Calculated properties

When Mn4Co8SnPb3 intermetallic (space group Pm-3m) is calculated with GGA-PBEsol, the density of states within about 0.4 eV of the Fermi energy is 0.509 states/eV per atom, the spin polarization around the Fermi energy is 32.99 % and the maximum local spin moment is 3.306 μ_B.

We ran MEAM (force field) on MnNi2 intermetallic (space group Cmcm) (remark: not the ground state) and found that its VRH shear modulus G is 70.40 GPa, its Young's modulus E in the Hill approximation is 186.5 GPa, its Hill-averaged Poisson ratio is 0.325, its polycrystalline longitudinal sound velocity is 5.707 km s⁻¹, its vt (polycrystal) is 2.909 km s⁻¹ and its ΘD (elastic) is 430.4 K.

We ran GGA-PBEsol on SrVSbO6 (space group P-1) (ordered P-1 structure with 33% unlike-atom pairs) and found that its calculated band-gap energy is 2.48 eV.

When Zn2SSe (space group Cm) (+1% uniaxial strain along [100]) is calculated with r²SCAN, the distance from S to its farthest first-shell neighbor is 2.369 Å and the mean transverse strain ε_trans is -0.293 %.

We ran GGA-PBEsol on Zr5In2Pb intermetallic (space group I4/mmm) and found that its volume per atom is 21.7 Å³ per atom.

We ran MACE-MPA-0 (machine-learned potential) on Li2KAsI6 (space group R-3) and found that its lowest zone-center optical phonon frequency (negative if imaginary) is 39.14 cm-1.

We ran PET-OMat-S (machine-learned potential) on Ti2Nb3Cu5 intermetallic (space group P4/mmm) and found that its volume per atom is 14.8 Å³ per atom.

We ran GGA-PBEsol on Ta2SC (space group P63/mmc) and found that its formation energy per atom is -0.81 eV atom⁻¹.

When Rb2AgAsF6 (space group Fm-3m) is calculated with HSE (remark: doubtful: it includes the strain energy of another functional's geometry), the formation energy per atom is -2.21 eV atom⁻¹.

We ran r²SCAN+D3(BJ) on C3F6 (space group P-1) (at a pressure of 4 GPa) and found that its lowest zone-center optical phonon frequency (negative if imaginary) is 59.41 cm-1.

When Mg3MnO4 (magnesium manganese oxide) (space group Cmmm) is calculated with GGA-PBEsol (remark: not the ground state), the calculated band-gap energy is 0.78 eV.

When K2CeAg2S4 (space group C2/m) (-1.5% uniaxial strain along [001]) is calculated with HSE, the calculated band-gap energy is 1.41 eV.

We ran LDA on MnFe5Al6 (space group P4/mmm) (+2.25% shear strain between [110] and [001]) and found that its net magnetic moment μ is 0.40 μB per atom.

We ran r²SCAN-L on Sr3Ti2O7 (strontium titanium oxide) (space group Imm2) (keeping the Ca3Ti2O7 lattice) and found that its orientationally averaged effective hole mass (harmonic average) is 1.414 m_e.

When Ta6O (space group C2/m) is calculated with r²SCAN, the volume per atom is 16.4 Å³ per atom.

When C14H18Ag2Cl4N2 (space group C2/m) is calculated with r²SCAN+D3(BJ), the volume per atom is 11.1 Å³ per atom.